Formula & Symmetry & Theory & Result \\
\hline
Sr2MgCu3Ga4 & P-4m2, #115 & r2SCAN & volume 19.9 Å³ per atom \\
Ca3AgSi3 & C2/m, #12 & r2SCAN & formation energy -0.55 eV per atom \\
KAg2NpCl8 & P-1, #2 & r²SCAN+U & sizes of spin moments (with spin-orbit coupling, Ag) 0.15 μB; sizes of spin moments (with spin-orbit coupling, Np) 2.73 μB \\
ScTi2Se4 & C2/m, #12 & r2SCAN & mean Bader basin volume (Sc) 10.8 Å³; mean Bader basin volume (Ti) 10.9 Å³; mean Bader basin volume (Se) 29.3 Å³ \\
MnAuTe4 & P2/m & r²SCAN+rVV10 & magnetisation 0.28 T; spin polarisation at Fermi level 81 % \\
PbGe4O9 & C2, #5 & r2SCAN & electrons per atom (filled shells, Ge 4p) 1.0; band centre from the valence band top (filled shells, Ge 4p) -4.36 eV; electrons per atom (filled shells, O 2p) 5.0; band centre from the valence band top (filled shells, O 2p) -2.51 eV \\
Sr3Zn8Al3 & Immm & r2SCAN & states at the Fermi level per eV per atom of its element (Sr 4d) 0.79; states at the Fermi level per eV per atom of its element (Zn 3d) 0.009; states at the Fermi level per eV per atom of its element (Al 3p) 0.39 \\
Pt15AgZn4 & P4/mmm & r2SCAN & states at the Fermi level 0.82 per eV per atom \\
Rh3VS4 & P-43m & r2SCAN & wavelength (dip in reflectance) 580 nm; reflectance (dip in reflectance) 32 % \\
Ag3TeI & R3, #146 & r²SCAN + SOC & valence spin splitting 240 meV; conduction spin splitting 47 meV; conduction spin splitting coefficient α 0.67 eV Å \\
NaEuO2 & C2/c & r2SCAN & spin polarisation of current 100 % \\
Ce4UO8S2 & R-3m, #166 & r²SCAN+rVV10 & field gradient Vzz (S) 2.19 ×10²¹ V/m²; field gradient's asymmetry (S) 0.00; quadrupole coupling size (S) 3.67 MHz; highest NQR line (S) 1.84 MHz \\
Y5Sb4S & I4/m, #87 & r²SCAN+rVV10 & resistivity times mean free path along worst axis 36.9 ×10⁻¹⁶ Ω m² \\
LaMgCu4 & F-43m & r2SCAN & states at the Fermi level 0.49 per eV per atom \\
BaCuP2O7 & P-1, #2 & r²SCAN+U & energy above hull 0.0 meV/atom; density 4.36 g/cm³ \\
YPSe4 & P-1 & r²SCAN+rVV10 & elastic constant (C45) 0.9 GPa; elastic constant (C46) -2.3 GPa; elastic constant (C56) 2.5 GPa \\